Computed values

According to GGA-PBEsol, MoPC [Pmm2] (remark: doubtful: it includes the strain energy of another functional's geometry) has a formation energy of 0.59 eV per atom. At the GGA-PBEsol level, La2MnAlO6 [R-3] (remark: doubtful: it includes the strain energy of another functional's geometry) shows a formation energy of -2.99 eV per atom. At the PBE+D3(BJ) level, WTaS4 [P-3m1] shows a formation energy of -1.06 eV per atom. According to PET-OMat-S (machine-learned potential), ScAlN2 [P3m1] has a formation energy of -1.49 eV per atom. At the r2SCAN+D3(BJ)-ATM level, BaZrS3 [P63/mmc] (remark: doubtful: it includes the strain energy of another functional's geometry) shows a formation energy of -2.14 eV per atom. At the optB86b-vdW level, RuNi2Si6 [Immm] shows a formation energy of -0.36 eV per atom. At the GGA-PBE level, TiSiC2 [P3m1] shows a formation energy of -0.12 eV per atom. At the r²SCAN level, Ta2NbMoP4 [P3m1] shows a formation energy of -0.94 eV per atom.